First-principles data

| Crystal | Space group | System | Method | Computed E_g^dir [eV] |
|---|---|---|---|---|
| Sc₂GaN₃ | P3̄m1, no. 164 | (101̄0) facet, 10.8 Å slab | RPBE | 1.315 |